Calculated properties

crystal & space group & case & theory & distance from Ti to its farthest first-shell neighbor [Å] & mean transverse strain ε_trans [%] \\
\hline
intermetallic TiCu2 & Cmcm & uniaxial strain ε = +1.5% along [001] & DFT-r2SCAN & 2.956 & -0.326 \\